## lonsdaleite (C) (P63/mmc)
DFT-PBEsol results
elastic Debye temperature θ_D: 2241 K
experiment: C (diamond): Debye temperature = 2230 K (calorimetric, from low-temperature T^3 law)